First-principles data

We ran SevenNet-0 (machine-learned potential) on Lu2TaNbO8 [P2] (remark: doubtful: it relaxed to a cell whose proportions differ from the given one's by over 8%) and found that its bulk elastic modulus is 116 GPa. We ran SevenNet-l3i5 (machine-learned potential) on Ni4Co5WTa2 [Pmm2] and found that its bulk elastic modulus is 240 GPa. When Ir2HfY [P4/mmm] is calculated with SOGGA, the bulk elastic modulus is 176 GPa. When AlCuCr [I4mm] is calculated with MACE-MPA-0 (machine-learned potential) (remark: not the ground state; doubtful: it relaxed to a cell whose proportions differ from the given one's by over 8%), the bulk elastic modulus is 101 GPa. When Sc4AuAg2Al [R-3m] is calculated with PET-OMAD-S (machine-learned potential), the bulk elastic modulus is 90 GPa. When cadmium sulphide [R3m] is calculated with PBEsol, the bulk elastic modulus is 61 GPa. In experiments on CdS (hexagonal, P63mc), the bulk modulus is 59 GPa (polycrystal, 293 K). We ran r2SCAN on HfPd6Ge4 [P-6m2] and found that its bulk elastic modulus is 161 GPa. We ran PET-OMAD-S (machine-learned potential) on In2Al4P3Bi3 [P3m1] and found that its bulk elastic modulus is 53 GPa. When YInCO [R-3m] is calculated with r2SCAN, the bulk elastic modulus is 137 GPa. When Ti5Rh3 [P4/mmm] is calculated with MACE-MPA-0 (machine-learned potential), the bulk elastic modulus is 191 GPa. When V3MoC4 [P4/mmm] is calculated with HSE06, the bulk elastic modulus is 353 GPa. When Ni4VY [F-43m] is calculated with PET-OMat-S (machine-learned potential) (remark: not the ground state), the bulk elastic modulus is 130 GPa.